Task: estimate the DFT (PBEsol) result for non-crystalline Ti5Si3 (melt-and-quench method) (remark: a learned potential made the glass).
Answer: ρ 4.37 g/cm³ and volume change from the P63/mcm crystal with as many atoms (uncertain by 0.5 points or more) 2.1 %